Al$_{6}$P$_{3}$As$_{2}$Sb in No. 156 by LDA -> volume per atom 22.1 A^3/atom
ZrHf$_{2}$SSe$_{5}$ in No. 8 by DD-r2SCANH -> theoretical VBM–CBM gap 1.36 eV
Zr8Ni3Ge in P422 by GGA-PBEsol -> stiffness matrix element C33 148.9 GPa, stiffness matrix element C44 21.46 GPa, ν (Hill average) 0.428, isotropic aggregate V$_{P}$ 4.536 km/s, polycrystalline transverse sound velocity 1.609 km/s, elastic-constant Debye temperature T$_{D}$ 207.1 K
CdNa$_{2}$SiS$_{3}$Te in No. 8 by r²SCAN -> theoretical direct gap E$_{g}$,dir 2.149 eV
L12 titanium trialuminide in No. 221, +1% uniaxial strain along [110] by HSE12s -> lowest q = 0 optical phonon frequency ν$_{opt}$ (minus sign if imaginary) 266.6 1/cm
CsTaOCl4 in C2 by r2SCAN+D3(BJ)-ATM -> conduction-band effective mass 1.86 m0
AcScSeO6 in P312 by GGA-PBEsol -> formation energy -2.34 eV per atom
Al$_{2}$GaP$_{2}$Sb in No. 119 by PET-MAD-S 1.6+D3(BJ) (machine-learned potential) -> K$_{0}$ 70 GPa
La$_{2}$S$_{2}$Se in No. 71 by GGA-PBEsol -> directionally averaged hole effective mass (harmonic mean) 0.636 m0, modulus of rigidity (Hill average) 15.55 GPa, VRH-averaged elastic modulus E 42.36 GPa, ν (Hill average) 0.362, isotropic aggregate V$_{P}$ 4.066 km/s
CuTiP2 in P4/nmm by GGA-PBEsol -> ρ(300 K) 22.2 μΩ·cm
AcCsTeSe in No. 160, +1% uniaxial strain along [11-20] by r2SCAN+D4 (remark: without LO-TO splitting) -> top zone-centre optical mode 132 1/cm
MgCdCu2 in I4/mmm, on the lattice of MgAgCu2 by GGA-PBEsol -> ρ(300 K) 4.8 μΩ·cm
Zn$_{2}$RbCsAs$_{2}$ in No. 164 by GGA-PBEsol -> directionally averaged hole effective mass (harmonic mean) 0.072 m0, modulus of rigidity (Hill average) 23.10 GPa, VRH-averaged elastic modulus E 56.54 GPa, stiffness matrix element C11 91.63 GPa, stiffness matrix element C12 27.56 GPa
hcp indium metal by HSE (remark: doubtful: it includes the strain energy of another functional's geometry) -> total-energy difference E − E_I4/mmm 8.12 meV atom⁻¹
Ti$_{3}$TaC$_{2}$Si$_{2}$ in No. 25 by HISS -> theoretical VBM–CBM gap 0.00 eV
VYN$_{2}$ in No. 166 by HSE -> formation energy -1.26 eV per atom